When the reaction Cl* + HfCp(NMe2)3 → NMe2* + Hf(C5H5)Cl(NMe2)2 (HfCp(NMe2)3 = (cyclopentadienyl)tris(dimethylamido)hafnium) on chlorinated m-HfO2(-111) (2.3 terminal Cl/nm², 6.9 bridging Cl/nm²) (1.31 nm² cell) is calculated with rev-vdW-DF2//r2SCAN+rVV10 (remark: r2SCAN+rVV10 missed its lab check on barriers; includes the strain of a crowded layer), the barrier height measured from the adsorbed state is 1.88 eV and the energy of the transition state with respect to the separated reactants is 1.22 eV.